First-principles data

crystal	system	method	remark	A_iso(¹⁷⁷Hf) [MHz]	¹⁷⁷Hf anisotropic hyperfine parameter b (A∥ = a + 2b) [MHz]
m-HfO2	(La_Hf + Ta_Hf) complex, charge -1, spin 1/2, about C1 symmetry, nucleus: Hf with 7 O at 2.05 to 2.23 Å, 3.39 Å from the atom with the most spin	DD-PBE0 on HSE06 geometries	hardly checked against measurements for such a metal; the isotropic part lacks core polarization	22.0	-0.41